Formula	Space group	Functional	E_form [eV atom⁻¹]
CsAgMgTe2	I-4m2	r²SCAN+rVV10	-0.94